Calculated properties

I-copper tungsten sulfide
functional: DFT (r2SCAN)
density: 4.68 g/cm³
E_hull (compound itself excluded from the hull): 7 meV/atom
cohesive energy (E_coh): 4.49 eV/atom

strontium aluminate in #62
functional: DFT (r2SCAN)
net spin moment: 0.0 μ_B/atom